Computed values

According to DFT-r2SCAN, AsP2SbZr4 [#187] has a shortest Zr–P distance of 2.59 angstrom, a shortest Zr–As distance of 2.80 angstrom and a shortest Zr–Sb distance of 2.95 angstrom.
At the DFT-r2SCAN level, Cu10Co4MnSn5S20 [I-4] shows a shortest Co–S distance of 2.28 angstrom, a shortest Cu–S distance of 2.30 angstrom, a shortest Mn–S distance of 2.40 angstrom and a shortest Sn–S distance of 2.44 angstrom.
According to r²SCAN+U, O6Si2V [#61] has a shortest Si–O distance of 1.60 angstrom and a shortest V–O distance of 1.79 angstrom.
According to DFT-r2SCAN, Ag2SbTe [#38] has a shortest Ag–Sb distance of 2.90 angstrom, a minimum Ag–Ag interatomic distance of 3.00 angstrom and a minimum Te–Te interatomic distance of 3.07 angstrom.
According to r²SCAN+U, AgF9K3Ni2 [#12] has a shortest Ni–F distance of 1.95 angstrom, a shortest Ag–F distance of 2.11 angstrom and a shortest K–F distance of 2.81 angstrom.
According to DFT-r2SCAN, As2Ni13 [#2] has a shortest Ni–As distance of 2.38 angstrom and a minimum Ni–Ni interatomic distance of 2.43 angstrom.
According to DFT-r2SCAN, S2SeTeY4 [#10] has a shortest Y–S distance of 2.68 angstrom, a shortest Y–Se distance of 2.99 angstrom and a shortest Y–Te distance of 3.08 angstrom.
According to DFT-r2SCAN, Sr4Au [Pm-3m] has a shortest Sr–Au distance of 3.10 angstrom and a minimum Sr–Sr interatomic distance of 4.39 angstrom.
According to r²SCAN+rVV10, S4Sr2V [#34] has a shortest V–S distance of 2.19 angstrom and a shortest Sr–S distance of 2.86 angstrom.
At the DFT-r2SCAN level, F10Mg3Sr2 [#12] shows a shortest Mg–F distance of 1.92 angstrom and a shortest Sr–F distance of 2.45 angstrom.
According to r²SCAN+rVV10, InSe4Y5 [#87] has a shortest Y–Se distance of 2.89 angstrom and a shortest Y–In distance of 2.92 angstrom.
According to DFT-r2SCAN, TaV2InC2 [P63/mmc] has a shortest V–C distance of 2.03 angstrom, a shortest Ta–C distance of 2.23 angstrom and a shortest V–In distance of 2.93 angstrom.